At the PBEsol+DMFT level, MoRu$_{6}$Co$_{3}$ (P3m1) (+1% biaxial strain in the (10-10) plane) shows a long-time d-shell moment in the paramagnet (maximum over sites) of 0.818 μB, a largest instantaneous d-shell magnetic moment of 1.766 μB and a quasiparticle mass renormalization of 1.793.